DFT results

| formula | symmetry | case | theory | result | expt. |
|---|---|---|---|---|---|
| BiVO4 | #12 | - | r²SCAN0 | calculated min. direct gap 4.852 eV | - |
| MgAgInSe3 | Cm | - | hybrid DFT (HSE06) | calculated min. direct gap 1.226 eV | - |
| ordered Sc0.25In0.5Al0.25N | #65 | at 3 GPa | DFT-PBEsol | calculated min. direct gap 1.157 eV | - |
| delafossite AgAlO2 | #166 | biaxial ε_∥ = -0.8%, (0001) plane | hybrid DFT (HSE06) | calculated min. direct gap 4.180 eV | - |
| GaAsS4 | #82 | - | r²SCAN+D4 | calculated min. direct gap 2.432 eV | - |
| SnO2 | Pbca | - | DFT-PBEsol | calculated min. direct gap 1.213 eV | SnO2 (P42/mnm): band gap = 3.7 eV (n-type) |
| InB4NAs4 | R3m | +2.4% biaxial strain in the (10-10) plane, other dimensions held | PBE0 | calculated min. direct gap 1.330 eV; strain-induced change in total energy 17.51 meV per atom; half-trace of the in-plane stress tensor (compression negative) 7.865 GPa | - |
| AuGaO2 | #194 | - | hybrid DFT (HSE06) | calculated min. direct gap 2.683 eV | - |
| ordered Pb2ZnSe1.5Te1.5 | #8 | at the lattice parameters of Pb4Cd2Se3Te3 | hybrid DFT (HSE06) | calculated min. direct gap 0.956 eV | - |
| YScGaN3 | #156 | +1% [1-100] uniaxial strain | GLLB-SC | calculated min. direct gap 3.183 eV | - |
| ordered Ge0.5Si0.5C | #187 | - | r²SCANh | calculated min. direct gap 2.471 eV | - |
| Rb2TeO3 | #150 | biaxial ε_∥ = +1.5%, (0001) plane | HISS | calculated min. direct gap 5.519 eV; strain-induced change in total energy 1.802 meV per atom; half-trace of the in-plane stress tensor (compression negative) 0.819 GPa | - |